Calculated properties

We ran PET-OMat-S (machine-learned potential) on Au8Ag [I4/mmm] (remark: without LO-TO splitting) and found that its top optical phonon is 130 cm⁻¹. When the (100) surface of LaInO [P4/nmm] (8.1 Å film) is calculated with HSE06, the work function is 2.8 eV. When Sr2CuS2O [Immm] is calculated with MACE-MPA-0 (machine-learned potential), the volume is 21 Å³ per atom. We ran LDA on substitutional Mn on the Al site in AlB2 [P6/mmm] (substituted fraction x = 1/24) and found that its density of states within about 0.4 eV of the Fermi level is 0.141 states/eV per atom, its spin polarisation near the Fermi level is 4.40 %, its net spin moment of the cell is 2.102 μB and its largest spin moment on one atom is 1.847 μB.